{"formula": "tetragonal SrMgSbF", "sg": "P4/nmm, No. 129", "case": "at T = 300 K", "xc": "r2SCAN", "median mean free path (MFP) of heat-conducting phonons [nm]": 17, "median heat-carrier speed [km/s]": 2.1, "median heat-carrier lifetime [ps]": 7.6}
{"formula": "α′-aluminum hydride", "case": "at T = 600 K", "xc": "r2SCAN", "median mean free path (MFP) of heat-conducting phonons [nm]": 22, "median heat-carrier speed [km/s]": 4.7, "median heat-carrier lifetime [ps]": 5.2}
{"formula": "rhombohedral FeAl(BO3)2", "sg": "R-3, No. 148", "case": "at T = 600 K", "xc": "r2SCAN+U", "median mean free path (MFP) of heat-conducting phonons [nm]": 17, "median heat-carrier speed [km/s]": 5.0, "median heat-carrier lifetime [ps]": 3.1}
{"formula": "orthorhombic Ba2MgAsP", "sg": "Cmc2_1, No. 36", "case": "at T = 600 K", "xc": "r2SCAN+rVV10", "median mean free path (MFP) of heat-conducting phonons [nm]": 20, "median heat-carrier speed [km/s]": 2.1, "median heat-carrier lifetime [ps]": 9.1}
{"formula": "Sr2ZnBiAs", "sg": "P21/m", "case": "at 300 K", "xc": "r2SCAN+rVV10", "median mean free path (MFP) of heat-conducting phonons [nm]": 21, "median heat-carrier speed [km/s]": 1.6, "median heat-carrier lifetime [ps]": 13}
{"formula": "rhombohedral CdAl4As4Se", "sg": "R3m, No. 160", "case": "at T = 600 K", "xc": "r2SCAN", "median mean free path (MFP) of heat-conducting phonons [nm]": 34, "median heat-carrier speed [km/s]": 2.4, "median heat-carrier lifetime [ps]": 15}
{"formula": "tetragonal hafnium tantalum vanadium oxide HfTaVO6", "sg": "P4_2nm, No. 102", "case": "at T = 600 K", "xc": "r2SCAN+U", "median mean free path (MFP) of heat-conducting phonons [nm]": 17, "median heat-carrier speed [km/s]": 3.0, "median heat-carrier lifetime [ps]": 4.5}
{"formula": "orthorhombic NiFeO(PO4)", "sg": "Pnma, No. 62", "case": "at T = 300 K", "xc": "r2SCAN+U", "median mean free path (MFP) of heat-conducting phonons [nm]": 37, "median heat-carrier speed [km/s]": 3.4, "median heat-carrier lifetime [ps]": 8.8}
{"formula": "rhombohedral magnesium manganese titanium oxide MgMnTi2O6", "sg": "R3, No. 146", "case": "at T = 600 K", "xc": "r2SCAN+U", "median mean free path (MFP) of heat-conducting phonons [nm]": 22, "median heat-carrier speed [km/s]": 4.3, "median heat-carrier lifetime [ps]": 4.1}
{"formula": "orthorhombic potassium sodium rhenium hydride KNaReH9", "sg": "Pnma, No. 62", "case": "at T = 300 K", "xc": "r2SCAN", "median mean free path (MFP) of heat-conducting phonons [nm]": 22, "median heat-carrier speed [km/s]": 1.8, "median heat-carrier lifetime [ps]": 13}
{"formula": "Al8C3N4", "sg": "R-3m", "case": "at 600 K", "xc": "r2SCAN", "median mean free path (MFP) of heat-conducting phonons [nm]": 23, "median heat-carrier speed [km/s]": 5.2, "median heat-carrier lifetime [ps]": 4.0}
{"formula": "K2TcI6", "sg": "P21/c", "case": "at 300 K", "xc": "r2SCAN+rVV10", "median mean free path (MFP) of heat-conducting phonons [nm]": 9.7, "median heat-carrier speed [km/s]": 1.1, "median heat-carrier lifetime [ps]": 8.0}